DFT results

HgMg2S3 (Fdd2, no. 43), (0 1 0)-oriented surface, 18.2 Å film / DFT (r2SCAN) / ionization energy 6.51 eV
zinc-blende MnN, substitutional Co on the Mn site, 1 in 16 / TPSS (remark: doubtful: the average over energy may be far from the value at the Fermi level itself, and can even change the other way) / N(E) within ~0.4 eV of E_F 0.808 states/eV per atom